DFT results

| Formula | Symmetry | experiment | Functional | Result |
|---|---|---|---|---|
| Tl₆In₃Br₁₄ | P3, No. 143 | - | r2SCAN+rVV10 | electron density of states mass 7.5 m_e; effective density of conduction states at 300 K 5.1e+20 per cm³; distance to the next conduction band of its spin 0.70 eV; hole mass 27 m_e; hole density of states mass 8.1 m_e; effective density of valence states at 300 K 5.7e+20 per cm³ |
| PdF₄ | Cmce, No. 64 | - | r2SCAN+rVV10 | computed band gap 0.0 eV |
| Nb₃PdAu | I4mm, No. 107 | - | r2SCAN | unscreened plasma energy of free electrons 4.21 eV; least unscreened plasma energy over polarisations 3.22 eV; lowest plasmon 11.38 eV; sunlight absorbed by an opaque piece 39 %; daylight through a 10 nm film 15 %; width of hyperbolic range 0.00 eV |
| Hf₂Pt₉Cu | P4/mmm, No. 123 | - | r2SCAN | interband ε2 (3 eV) 16; interband ε2 (5 eV) 10 |
| BaZrSb₂ | R-3m, No. 166 | - | r2SCAN+rVV10 | mean Bader charge (Ba) 1.23 e; mean Bader charge (Zr) 1.60 e; mean Bader charge (Sb) -1.42 e |
| Ca4InSi | C2/c | - | r2SCAN | field gradient Vzz (In) 9.68 ×10²¹ V/m²; field gradient's asymmetry (In) 0.99; quadrupole coupling size (In) 181 MHz; highest NQR line (In) 27.6 MHz; field gradient Vzz (Si) 7.12 ×10²¹ V/m²; field gradient's asymmetry (Si) 0.11 |
| KNpPo2 | R-3m | - | r2SCAN+rVV10 | formation energy -1.2 eV per atom |
| Y2ScGaC | P4/mmm | - | r2SCAN | formation energy -0.7 eV per atom |
| Zr₃IrN | Cmcm, No. 63 | - | r2SCAN | states at the Fermi level per eV per atom of its element (Zr 4d) 0.52; states at the Fermi level per eV per atom of its element (Ir 5d) 0.55; states at the Fermi level per eV per atom of its element (N 2p) 0.053 |
| LaSc3S6 | P21/m | - | r2SCAN | elastic constant (C44) 47.5 GPa; elastic constant (C55) 40.3 GPa; elastic constant (C66) 36.0 GPa; elastic constant (C15) 6.8 GPa; elastic constant (C25) -0.2 GPa; elastic constant (C35) -10.7 GPa |
| CrFe2Ru | P4/mmm | - | r2SCAN | mean Bader charge (Cr) 0.66 e; mean Bader charge (Fe) 0.09 e; mean Bader charge (Ru) -0.84 e |
| RhIr₂Pd | R-3m, No. 166 | - | r2SCAN | colour CIELAB (L*) 91; colour CIELAB (a*) 0.00; colour CIELAB (b*) 3; colour CIELAB (C*) 3 |
| TiFe₆Sn₆ | P6/mmm, No. 191 | - | r2SCAN | resistivity times mean free path along worst axis 138 ×10⁻¹⁶ Ω m² |
| Zr4TiZn3 | P4/mmm | - | r2SCAN | volume 19 Å³ per atom |
| Al2SiO5 | Pm | Al2SiO5 (andalusite, Pnnm): density 3.18 g/cm³ (printed as specific gravity) | r2SCAN | energy above hull 57 meV/atom; cohesive energy 6.41 eV/atom; density 3.12 g/cm³ |
| Ba₃V₄(PO₄)₆ | P2₁, No. 4 | - | r2SCAN+U shifted to the HSE06 gap | refractive index at long wavelengths 1.74; electronic permittivity 3.02; refractive index at 589 nm 1.77; birefringence at long wavelengths 0.031; birefringence at 589 nm 0.036; Abbe number 32 |
| BaZn2Al2 | I4/mmm | - | r2SCAN | mean interband ε2 from 800 to 2500 nm 22 |
| La₂Rh₄GaGe₃ | P-4m2, No. 115 | - | r2SCAN | elastic constant (C11) 185 GPa; elastic constant (C12) 112 GPa; elastic constant (C13) 117 GPa; elastic constant (C33) 183 GPa; elastic constant (C44) 50.1 GPa; elastic constant (C66) 33.2 GPa |
| PbB₂O₃F₂ | P31m, No. 157 | - | r2SCAN | mean Bader basin volume (Pb) 20.6 Å³; mean Bader basin volume (B) 1.1 Å³; mean Bader basin volume (O) 12.4 Å³; mean Bader basin volume (F) 11.8 Å³ |
| K₂SrNpBr₈ | P2/m, No. 10 | - | r2SCAN+rVV10 | magnetisation 0.077 T |
| LaRh₆Sn₄ | P-6m2, No. 187 | - | r2SCAN | elastic constant (C11) 220 GPa; elastic constant (C12) 129 GPa; elastic constant (C13) 126 GPa; elastic constant (C33) 214 GPa; elastic constant (C44) 67.2 GPa |
| BaPt2Au | R-3m | - | r2SCAN | interband ε2 (3 eV) 6.8; interband ε2 (5 eV) 5.0 |
| Ba₃Sc₂Bi₄ | C2/m, No. 12 | - | r2SCAN+rVV10 | colour CIELAB (L*) 67; colour CIELAB (a*) -3; colour CIELAB (b*) 4; colour CIELAB (C*) 5 |
| PuH₂CP₂O₆ | C2/m, No. 12 | - | r2SCAN shifted to the HSE06 gap | refractive index at 589 nm (at 20° from a) 1.81; refractive index at 589 nm (at 4° from b) 1.87; refractive index at 589 nm (at 44° from c) 1.91 |
| Sr₂CrTaO₆ | I4/m, No. 87 | - | HSE06 | computed least direct gap 4.26 eV; computed band gap with spin-orbit coupling 3.95 eV |
| V₆AlSb | Amm2, No. 38 | - | r2SCAN | states at Fermi level with spin-orbit coupling 0.51 per eV per atom |
| Cu3CrS4 | I-42m | - | r2SCAN | volume 18 Å³ per atom |
| Sc₃Fe₂Co₇ | R-3m, No. 166 | - | r2SCAN | electrons per atom (filled shells, Sc 3d) 1.9; band centre from the Fermi level (filled shells, Sc 3d) -2.28 eV; electrons per atom (filled shells, Fe 3d) 6.7; band centre from the Fermi level (filled shells, Fe 3d) -3.04 eV; electrons per atom (filled shells, Co 3d) 7.8; band centre from the Fermi level (filled shells, Co 3d) -2.66 eV |
| Ca₃YIn₄ | P4/mmm, No. 123 | - | r2SCAN | field gradient Vzz (Y) 2.83 ×10²¹ V/m²; field gradient's asymmetry (Y) 0.00 |
| MgAu₅In₂ | I4/mmm, No. 139 | - | r2SCAN | field gradient Vzz (Mg) 0.34 ×10²¹ V/m²; field gradient's asymmetry (Mg) 0.00; quadrupole coupling size (Mg) 1.65 MHz; highest NQR line (Mg) 0.496 MHz; field gradient Vzz (In) -1.15 ×10²¹ V/m²; field gradient's asymmetry (In) 0.00 |
| C8H7ClN2 | C2/c | - | r2SCAN+rVV10 | hole mass (along b) 1.9 m_e; hole mass (at 3° from a) 15 m_e; hole mass (at 3° from the normal to the ab plane) 36 m_e |
| KAuUTe₃ | Cmcm, No. 63 | - | r2SCAN+rVV10 | electron mass (along c) 1.4 m_e; electron mass (along a) 1.8 m_e; electron mass (along b) 17 m_e |